Simulation summary

Ti on Si's site in Si2N2O (space group Cmc21) (net spin 0 μB at charge 0 and 1 μB at charge -1) was studied in r²SCAN (remark: such values missed their lab check), where its E(q = 0, R_eq of q = -1) − E(q = 0, R_eq of q = 0) equals 0.91 eV, its HR factor, q = 0, starting at the q = -1 geometry equals 17, its effective phonon energy ħΩ in charge state 0, along the 0/-1 configuration coordinate equals 46 meV, its E(q = -1, R_eq of q = 0) − E(q = -1, R_eq of q = -1) equals 0.89 eV, its HR factor, q = -1, starting at the q = 0 geometry equals 17 and its effective phonon energy ħΩ in charge state -1, along the 0/-1 configuration coordinate equals 44 meV.